Calculated properties

| compound | system | functional | remark | result |
|---|---|---|---|---|
| InGaZnO4 (amorphous) | Zn atom (bonded to 5 O; 3.89 Å from the defect) at an O vacancy holding one H (charge +1; as H on metal; the missing O was bonded to 1 In, 1 Ga and 2 Zn; nearest metals Zn at 2.1 Å, Ga at 2.1 Å, In at 2.1 Å, Zn at 2.3 Å and Zn at 3.3 Å) | LAK on r2SCAN geometries | such values missed their lab check; a learned potential made the glass | ⁶⁷Zn NMR quadrupolar coupling parameter C_Q -17.1 MHz |
| am-SiO2 with a surface OH concentration of 4.1 per nm² | N atom (in C16H41HfN4; bonded to 2 C and Hf; N-C 1.45 to 1.46 Å, N-Hf 2.08 Å; one of 2 alike) of reacted Hf(NEt2)4 (turned into C16H41HfN4 (with H from the slab, on O)), coverage 0.34 per nm² | PBEsol ΔSCF on r2SCAN+rVV10 geometries | not checked against measurements; one small patch, and a learned potential made the glass; the surface is metastable, as it has a lower form; other products may be lower | core-level N 1s binding-energy shift (relative to N bonded to 2 C and Hf in gaseous Hf(NEt2)4) -0.13 eV |